- In-Ga-Zn oxide (amorphous, 4:1:1 metal atomic ratio), O atom (bonded to 4 In; 2.83 Å from the defect) at an O vacancy (charge 0; the missing O was bonded to 3 In and 1 Zn; nearest metals In at 1.9 Å, In at 2.2 Å, Zn at 2.5 Å, In at 2.6 Å and Ga at 3.2 Å): LAK on r²SCAN geometries (remark: such values missed their lab check; a learned potential made the glass) ¹⁷O quadrupole coupling C_Q (eQV_zz/h) 2.55 MHz